Simulation summary

We ran MS-PBEl on a neutral Au antisite on the Sn site (AuSn) (4-fold site) in AuPd6Sn12 in R-3 (38 atoms per supercell) and found that its DOS near EF (about ±0.4 eV) is 0.435 states/eV per atom.